First-principles data

| Crystal | Space group | Method | Largest sphere-integrated Co moment magnitude [Bohr magnetons] | Largest sphere-integrated Cl moment magnitude [Bohr magnetons] |
|---|---|---|---|---|
| Cs2KCoCl6 | Immm | HSE06 | 3.08 | 0.12 |